First-principles data

Task: estimate the RPBE result for ruthenium monosilicide (Pm-3m) (in tension along [211], other stresses relaxed).
Answer: true tensile stress (at 1% tensile strain) 2.06 GPa, true tensile stress (at 2.5% tensile strain) 5.12 GPa and true tensile stress (at 5% tensile strain) 9.65 GPa

Task: estimate the DFT-PBEsol result for CoAl (Pm-3m) (under a constant hydrostatic pressure of 4 GPa, in tension along [111], other stresses relaxed, stress and strain counted from the hydrostatic state).
Answer: true tensile stress (at 15% tensile strain) 29.6 GPa, true tensile stress (at 17.5% tensile strain) 30.8 GPa, true tensile stress (at 20% tensile strain) 31.6 GPa, true tensile stress (at 22.5% tensile strain) 32.1 GPa, true tensile stress (at 25% tensile strain) 32.3 GPa and true tensile stress (at 27.5% tensile strain) 32.2 GPa

Task: estimate the RPBE result for platinum dialuminide (Fm-3m) (fluorite-type structure, under a constant hydrostatic pressure of 4 GPa, in tension along [111], other stresses relaxed, stress and strain counted from the hydrostatic state).
Answer: true tensile stress (at 1% tensile strain) 1.20 GPa, true tensile stress (at 2.5% tensile strain) 2.80 GPa, true tensile stress (at 5% tensile strain) 5.52 GPa, true tensile stress (at 7.5% tensile strain) 7.89 GPa, true tensile stress (at 10% tensile strain) 9.85 GPa and true tensile stress (at 12.5% tensile strain) 11.2 GPa

Task: estimate the RPBE result for an ordered alloy with silicon at a site fraction x = 1/8 on the phosphorus sublattice of indium phosphide (F-43m) (neutral In8P7Si cell of symmetry F-43m, in tension along [111], other stresses relaxed).
Answer: true tensile stress (at 1% tensile strain) 0.74 GPa, true tensile stress (at 2.5% tensile strain) 1.85 GPa, true tensile stress (at 5% tensile strain) 3.77 GPa, true tensile stress (at 7.5% tensile strain) 5.61 GPa, true tensile stress (at 10% tensile strain) 7.22 GPa and true tensile stress (at 12.5% tensile strain) 8.43 GPa

Q: What does RPBE give for an ordered alloy with scandium at a site fraction x = 1/16 on the molybdenum sublattice of molybdenum (Im-3m) (neutral Mo15Sc cell of symmetry Pm-3m, in tension along [100], other stresses relaxed)?
A: The true tensile stress (at 1% tensile strain) is 3.26 GPa, the true tensile stress (at 2.5% tensile strain) is 7.80 GPa, the true tensile stress (at 5% tensile strain) is 14.3 GPa, the true tensile stress (at 7.5% tensile strain) is 19.4 GPa, the true tensile stress (at 10% tensile strain) is 23.2 GPa and the true tensile stress (at 12.5% tensile strain) is 25.0 GPa.

Q: What does RPBE give for an ordered alloy with aluminum at a site fraction x = 1/16 on the tungsten sublattice of tungsten (Im-3m) (neutral W15Al cell of symmetry Pm-3m, in tension along [100], other stresses relaxed)?
A: The true tensile stress (at 13.9% tensile strain) is 23.5 GPa, the true tensile stress (at 15% tensile strain) is 23.3 GPa, the true tensile stress (at 16.2% tensile strain) is 22.9 GPa and the true tensile stress (at 17.5% tensile strain) is 21.9 GPa.

Q: What does DFT-PBEsol give for Al3Sc (Pm-3m) (L12 structure, under a constant hydrostatic tension of 2 GPa, in tension along [100], other stresses relaxed, stress and strain counted from the hydrostatic state) (remark: past the first instability in r2SCAN)?
A: The true tensile stress (at 27.5% tensile strain) is 16.5 GPa, the true tensile stress (at 30% tensile strain) is 16.4 GPa, the true tensile stress (at 32.5% tensile strain) is 16.2 GPa and the true tensile stress (at 35% tensile strain) is 15.9 GPa.

Task: estimate the DFT-r2SCAN result for an ordered alloy with Nb on 1 of 8 Ti sites in TiN (Fm-3m) (neutral Ti7NbN8 cell of symmetry Fm-3m, in tension along [100], other stresses relaxed).
Answer: true tensile stress (at 13.6% tensile strain) 33.9 GPa, true tensile stress (at 15% tensile strain) 33.7 GPa and true tensile stress (at 17.5% tensile strain) 32.7 GPa

Task: estimate the DFT-r2SCAN result for Ni3Sn4 (C2/m) (Ni3Sn4-type structure, axes b < c < a, β = 105°, in tension along [100], other stresses relaxed).
Answer: true tensile stress (at 1% tensile strain) 1.46 GPa, true tensile stress (at 2.5% tensile strain) 3.51 GPa, true tensile stress (at 5% tensile strain) 6.67 GPa, true tensile stress (at 7.5% tensile strain) 9.34 GPa, true tensile stress (at 10% tensile strain) 11.3 GPa and true tensile stress (at 12.5% tensile strain) 12.3 GPa

Task: estimate the DFT-r2SCAN result for gallium antimonide (F-43m) (in uniaxial strain normal to (110), lateral lattice held).
Answer: true tensile stress (at 18% tensile strain) 10.3 GPa, true tensile stress (at 21% tensile strain) 10.8 GPa, true tensile stress (at 24% tensile strain) 11.0 GPa, true tensile stress (at 27% tensile strain) 10.9 GPa and true tensile stress (at 30% tensile strain) 10.7 GPa

Q: What does DFT-r2SCAN give for boron phosphide (F-43m) (in tension along [110], other stresses relaxed)?
A: The true tensile stress (at 1% tensile strain) is 3.88 GPa, the true tensile stress (at 2.5% tensile strain) is 9.30 GPa, the true tensile stress (at 5% tensile strain) is 17.3 GPa, the true tensile stress (at 7.5% tensile strain) is 24.0 GPa, the true tensile stress (at 10% tensile strain) is 29.6 GPa and the true tensile stress (at 12.5% tensile strain) is 34.1 GPa.